r2SCAN+U run on tetragonal nickel uranium oxide (NiUO₄) (I4₁md) finished: bulk modulus = 125 GPa
r²SCAN run on monoclinic barium ruthenium fluoride (BaRuF₅) (P2₁/c) finished: bulk modulus = 48 GPa
r2SCAN+rVV10 run on NdMnAsTe (Pmmn) finished: bulk modulus = 62 GPa
r²SCAN run on LuV2Fe10 (Immm) finished: bulk modulus = 138 GPa